Calculated properties

At the r2SCAN molecular dynamics level, the recoil ejection of Mg from the surface of fluorinated MgO(111), with 13.1 bridging F per nm² (Mg given 16.58 eV along the outward surface normal, 3 Mg-O and 3 Mg-F bonds to the rest of the surface, Δz = 0.96 Å below the highest atom, 0.91 nm² cell, 0 K, single run) shows an increase in potential energy at t = 37.94 fs of 9.74 eV, an increase in potential energy at t = 45.22 fs of 10.72 eV, an increase in potential energy at t = 55.34 fs of 11.59 eV, an increase in potential energy at t = 66.87 fs of 11.80 eV and an increase in potential energy at t = 77.29 fs of 12.09 eV.
According to PBEsol at r2SCAN's lattice, Na_i in c-silicon (charge +1, Td symmetry, local vibrational mode: the only one, mostly of atoms other than the defect's Na, 3-fold degenerate) (remark: may depend on the cell's size and k-points) has a vibrational frequency in the harmonic approximation of 517 cm^-1.
At the DD-r2SCAN level, Mg on Al's site next to interstitial H in α-Al2O3 in R-3c (net spin 0 μB at charge 0 and 1 μB at charge -1, in a metastable form at charge 0) (remark: one charge is never the lowest (negative U); such values missed their lab check) shows a structural relaxation energy of the q = 0 state from the atomic positions of the q = -1 state of 4.57 eV.
At the HISS + transition-state theory with r2SCAN prefactors level, V_OH defect (one H inside an O vacancy) in a-In-Ga-Zn-O with In:Ga:Zn = 3:2:1 (mean across sites) (remark: a learned potential made the glass; not checked against measurements; in r2SCAN it would probably ionise first at some sites) shows a log10 of the rate in Hz at 100 °C for the lowest-barrier hop that takes H off a metal and into a hydroxyl, charge +1 of -4.6, a log10 of the rate in Hz at 250 °C for the lowest-barrier hop that takes H off a metal and into a hydroxyl, charge +1 of 0.4 and a log10 of the rate in Hz at 400 °C for the lowest-barrier hop that takes H off a metal and into a hydroxyl, charge +1 of 3.3.
According to r2SCAN+rVV10, the band of the antisymmetric deformation of CH3 bonded to Mo and Si (mixed with the umbrella of CH3 bonded to N; the higher in wavenumber of 2 such; 2 modes per cell) at the reacting site after the step SiMe3(NMe2) → SiMe3* + NMe2* on bare Mo(110) (1.1 nm² cell) (remark: such values missed their lab check in r2SCAN+rVV10; the product may have lower forms) has a min. harmonic freq. in the band of 1451 cm^-1 and an upper end of the band's harmonic frequency range of 1457 cm^-1.
At the r2SCAN+rVV10//rev-vdW-DF2 level, the Ru(CO)5 + O → Ru(CO)4 + CO2 reaction with all species adsorbed on Ru(0001) (remark: this method puts whole depositions too far uphill; a ligand is bound by another atom than usual) shows a ΔEr (each adsorbed species calculated separately) of 1.27 eV.
According to optB88-vdW//rev-vdW-DF2, Al(N(CH3)2)* + H* → Al* + HN(CH3)2* at the Al-terminated NiAl(100) surface (remark: this method puts whole depositions too far uphill) has a ΔEr (each adsorbed species calculated separately) of 0.25 eV.
According to r2SCAN, a Zn atom (bonded to 4 O; 3.65 Å from the defect) at interstitial H (charge -1; as a hydroxyl; nearest metals Zn at 2.5 Å, Zn at 2.5 Å, In at 2.7 Å, In at 2.9 Å and Zn at 3.0 Å) in amorphous indium-zinc oxide (1:2 In:Zn) (remark: not checked against measurements; a learned potential made the glass; it may ionize in a larger cell; metals trap two of the electrons, and in HSE06 such forms are almost never as stable as charge +1; includes a lasting rearrangement of the glass; without the cell's charged background, about 0.2 eV higher per unit of positive charge; with the core hole its sign may differ) has a ΔEB(Zn 1s, initial state) with respect to the pristine-film Zn average of -0.35 eV and a change in the atom's initial-state Zn 1s binding energy on introducing the defect of -0.17 eV.
At the HSE06 ΔSCF on r2SCAN+rVV10 geometries level, a C atom (in C5H5Mg; bonded to H, 2 C and Mg; one of 5 alike) of reacted MgCp2 (turned into C10H10ClMg (with Cl from the slab, on Cl and Si)) on Si0.5Ge0.5(100)-2×1 with 1 ML of Cl (one on every dimer atom) (areal coverage of 0.82 per square nanometer) (remark: not checked against measurements; one random arrangement of the alloy; other products may be lower) shows a C 1s core-level shift (CLS) referenced to the C atom with H, 2 C and Mg neighbors in an isolated MgCp2 molecule of -0.60 eV.
According to HSE06, Al on Hf's site next to W on Hf's site in HfZrO4 in Pc (polar orthorhombic phase, Hf and Zr in alternate (001) planes, charge -2, spin 3/2, about C1 symmetry, nucleus: O with 1 Al at 1.87 Å and 2 Zr at 2.01 to 2.15 Å, 3.06 Å from the atom with the most spin) has an oxygen-17 hyperfine interaction tensor eigenvalue closest to zero of -3.53 MHz, a ¹⁷O A-tensor eigenvalue of intermediate magnitude of -3.62 MHz, a largest-magnitude principal value of the ¹⁷O hyperfine tensor of -7.50 MHz and a core contribution to the ¹⁷O Fermi contact term of 0.84 MHz.
According to r2SCAN, a Ga atom (bonded to 5 O; 3.71 Å from the defect) at interstitial H (charge -1; as H on metal; nearest metals Ga at 1.6 Å, Ga at 1.8 Å, Ga at 2.8 Å, Ga at 2.8 Å and Ga at 3.0 Å) in amorphous Ga2O3 (remark: such values missed their lab check; a learned potential made the glass; usually not the lowest form at this charge; includes a lasting rearrangement of the glass) has a ⁷¹Ga QCC (C_Q) of -18.2 MHz and a quadrupolar asymmetry parameter ηQ of 0.86.
According to r2SCAN, a Ga atom (bonded to 4 O; 3.00 Å from the defect) at an O vacancy with one H 3.2 Å away (charge -1; as H on metal; the missing O was bonded to 3 Ga; the metals nearest to the vacant site are Ga at 1.6 Å, In at 1.8 Å, Ga at 2.1 Å, Ga at 3.1 Å and Ga at 3.4 Å) in amorphous indium-gallium oxide (1:5 In:Ga) (remark: not checked against measurements; a learned potential made the glass; metals trap two of the electrons, and in HSE06 such forms are almost never as stable as charge +1; without the cell's charged background, about 0.2 eV higher per unit of positive charge; with the core hole its sign may differ) has a ΔEB(Ga 1s, initial state) with respect to the pristine-film Ga average of -0.34 eV and a change in the atom's initial-state Ga 1s binding energy on introducing the defect of -0.47 eV.
At the HSE06 level, the (H_i + Ta_Zr) complex in monoclinic zirconia in No. 14 (charge -1, spin 1/2, about C1 symmetry, nucleus: Zr with 7 O at 2.07 to 2.26 Å, 3.53 Å from the atom with the most spin) (remark: hardly checked against measurements for such a metal; the isotropic part is numerically unsure by about 3 MHz; the isotropic part lacks core polarization) shows an A(⁹¹Zr) principal value (smallest in magnitude) of -4.92 MHz, an intermediate-magnitude principal value of the ⁹¹Zr hyperfine tensor of -5.22 MHz and a largest-magnitude principal value of the ⁹¹Zr hyperfine tensor of -6.01 MHz.
According to rev-vdW-DF2, the Rh(111) surface step H2O(a) → OH(a) + H(a) (1.9 MeCp/nm² preadsorbed) (A = 1.57 nm²) (remark: not checked against measurements) has a ΔEr (each adsorbed species calculated separately) of -0.09 eV.
According to HSE06, a near-interface V_O plus Cl for Al2O3 on As-terminated In0.5Ga0.5As(001) (in amorphous Al2O3, 1.0 Å from interface 1, where the upper (001) face of In0.5Ga0.5As, terminated by As, meets Al2O3) (remark: one site in one model; shallow levels aren't counted) has a charge state stable throughout the band gap of In0.5Ga0.5As of 1 e.
According to PBEsol ΔSCF on r2SCAN+rVV10 geometries, a surface Al atom (bonded to 3 N, and to N of the adsorbate; level with the adsorbate-free surface's top heavy atom) beside reacted SiMe3(NHSiMe3) (split into C5H16NSi2 (on Al and N) and CH3 (on Al)) on AlN(10-10) (clean surface) (areal coverage of 0.59 per square nanometer) (remark: its lab check passed, but had no case like this; its calibration, in a metal, may not carry over; other products may be lower) has an Al 2p3/2 core-level binding energy (CLBE, from the surface's pre-adsorption vacuum level, aligned to one measured peak) of 77.76 eV.
At the rev-vdW-DF2 level, H atom on the mixed Al/Ir-terminated IrAl(110) surface bearing 2.9 PF3/nm² (A = 1.02 nm²) (remark: this method missed its lab check on clean surfaces) shows an energy of formation from H2(g) of -0.67 eV and a change in adsorption energy relative to the clean surface (positive = weaker binding) of -0.05 eV.
According to PBE0-D3(BJ)//ωB97X-D3(BJ), the gas-phase reaction MoOF4 + SiH(NH2)3 → MoH(OSi(NH2)3)F4 (second reactant: a molecular model of a hydride on nitride; surface modeled: silicon nitride) (remark: not checked against measurements; the new group bends back onto the metal, which a surface may not allow) has an enthalpy change of the reaction at 298 K of -36.5 kJ/mol.
According to all-electron r2SCAN ΔSCF on r2SCAN+rVV10 geometries, a B atom (bonded to 3 F) of gaseous boron trifluoride (BF3) (isolated molecule) has a ΔBE(B 1s) vs. gas-phase BCl3 (reference B bonded to 3 Cl) of 2.73 eV.
At the optB88-vdW//rev-vdW-DF2 level, Pt(CH2CHCH2)2* dissociation to Pt(CH2CHCH2)(CH2CHCH)* + H* at the (111) surface of platinum (remark: the same calculation in rev-vdW-DF2 missed its lab check) shows a transition-state energy relative to the adsorbed reactant of 1.03 eV and an ETS relative to the gas-phase reactant of -2.27 eV.
According to r2SCAN-D4/SMD//B3LYP-D4, the solution-phase oxidation by HO2⁻ of the Si–Si linkage in SiH2(SiH3)–SiH3 (a cluster mimicking silicon, with water as solvent) (oxidation via a stepwise pathway, no additional explicit solvent water, etchant at 1 M) (remark: this method missed its lab check; with so few waters the barrier may be far off) has an activation free energy at 25 °C (largest rise from the reactants or any earlier minimum) of 35.3 kJ/mol and a decadic logarithm of the Eyring–Polanyi rate per bond in s⁻¹ at 25 °C with etchant at 1 mol dm⁻³ of 6.6.
At the transition-state theory on RPBE with r2SCAN+rVV10's prefactor level, an individual Co atom on the (0001) surface of Zn (remark: the same calculation in r2SCAN+rVV10 missed its lab check on barriers; the adatom is metastable, as it's lower once it enters or rearranges the surface; functionals disagree on its spin) shows a surface-diffusion hop rate per path, lowest-barrier direction, 25 °C of 8.8e+07 s⁻¹, a surface-diffusion hop rate per path, lowest-barrier direction, 100 °C of 7.3e+08 s⁻¹, a surface-diffusion hop rate per path, lowest-barrier direction, 250 °C of 8.1e+09 s⁻¹ and a surface-diffusion hop rate per path, lowest-barrier direction, 400 °C of 3.1e+10 s⁻¹.
According to HSE06, the (N_O + Hf_Al) complex in rhombohedral lanthanum aluminate in No. 167 (energetically preferred configuration in each charge state) (remark: rough, as the host's stress is far from linear; not checked against measurements) has a linear pressure coefficient of ε(+2/0) − E_VBM of -3 meV/GPa and a pressure coefficient of the (+2/0) transition level relative to the conduction band, as depth below the CBM of -6 meV/GPa.
At the PBEsol on r2SCAN geometries level, germanium diffusion by exchange with a vacancy in hafnium carbide (HfC) in No. 225 (substitutional on the C site, paired with V_C) (remark: the same calculation in r2SCAN missed its lab check) shows an activation energy for diffusion with a frozen-in vacancy concentration of 3.33 eV.
According to harmonic transition-state theory on rev-vdW-DF2, SiH3Cl(ads) → SiH2Cl(ads) + H(ads) on Si-terminated Mo3Si(110), PF3-precovered at 3.7 nm⁻² (A = 1.35 nm²) (remark: this method missed its lab check on clean surfaces' barriers; the layer rearranges into a higher form than its reference, and a lower one may exist) has a base-10 logarithm of the forward reaction rate constant in s⁻¹ at 200 °C of 11.1, a base-10 logarithm of the forward reaction rate constant in s⁻¹ at 300 °C of 11.5, a base-10 logarithm of the forward reaction rate constant in s⁻¹ at 400 °C of 11.8, a log10 of the reverse rate constant in s⁻¹ at 300 °C, per site at unit coverages of 9.6 and a log10(sr) at 300 °C, with sr the reactive sticking coefficient without blocking by the layer of 0.0.
According to r2SCAN+rVV10//rev-vdW-DF2, the reaction Ti(cyclo[CCHCHCHCH])(N(CH3)2)3* → Ti(N(CH3)2)3* + cyclo[CCHCHCHCH]* on Si/Ti-terminated C54-TiSi2(131) (axes a < b < c) (remark: this method puts whole depositions too far uphill; an adsorbate's ring lies on the surface, and has nearly left its metal) has a ΔEr (each adsorbed species calculated separately) of -2.04 eV.
At the DD-r2SCAN level, the (V_O + C_N) complex in sinoite (disilicon dinitride oxide) (energetically preferred configuration in each charge state) (remark: not checked against measurements) shows a defect relaxation volume in charge state +1 at EF = E_VBM of 9.5 Å3, a relaxation volume at charge +1, Fermi level at the bottom of the conduction band of 19.7 Å3, a ∂E^f/∂ε_biax, (001) plane, tensile ε > 0, q = +1, EF = VBM of -95 meV/% and a first derivative of the defect formation energy with respect to tensile strain, [100] uniaxial stress, q = +1, Fermi level pinned at the top of the valence band of 62 meV/%.
According to RPBE//rev-vdW-DF2, the reaction W(CH3)* → W* + CH3* on Si-terminated tetragonal WSi2(112) precovered with 14.5 Si per nm² (A = 1.24 nm²) (remark: an adsorbed state may be short-lived; the surface itself rearranges; the search may have missed a lower arrangement of the layer) has a reverse barrier height, Eb,rev, from products at infinite separation on the surface of 1.97 eV.
At the binary-encounter-Bethe (BEB) theory on Hartree-Fock orbitals with an ωB97M-V threshold level, gaseous InBr3(C2H4) (name: tribromo(ethylene)indium) (remark: not checked against measurements) shows an ionization rate constant Kiz for Maxwellian electrons at Te = 2 eV of 5.6e-16 m³/s and an ionization rate constant Kiz for Maxwellian electrons at Te = 3 eV of 4.8e-15 m³/s.
At the HSE06 level, the (Li_Ga + Al_Ga) complex in wurtzite gallium nitride in No. 186 (charge 0, spin 1, about C1 symmetry, nucleus: Ga with 4 N at 1.92 to 1.94 Å, 1.94 Å from the atom with the most spin) shows a CQ(⁶⁹Ga) of 13.1 MHz, an electric field gradient asymmetry parameter of 0.56, a N↑ − N↓ in the atom's Voronoi cell of -0.005 electrons, a Ns↑ − Ns↓ in the atom's PAW sphere of -0.006 electrons, an atomic p spin population ρp (PAW sphere) of -0.010 electrons and a d-orbital spin population in the atom's PAW sphere of 0.010 electrons.
According to r2SCAN, N on P's site next to O on P's site in zinc-blende GaP in F-43m (charge +1, Cs symmetry, local vibrational mode: the highest of 6, mainly a stretch of Ga-N) has a harmonic wavenumber shift Δν for ¹⁵N-for-¹⁴N substitution at the defect's nitrogen atom of -16.9 cm^-1.
At the PBEsol on r2SCAN geometries level, Ni_Ta in Ta4N5 in No. 87 (chemical potentials bounded by the elemental phases or spontaneous vacancy formation, competing compounds not considered) (remark: not checked against measurements) shows a Ni impurity formation energy in the Ta-rich limit, referenced to bulk Ni of 3.61 eV and a Ni impurity formation energy in the N-rich limit, referenced to bulk Ni of 0.78 eV.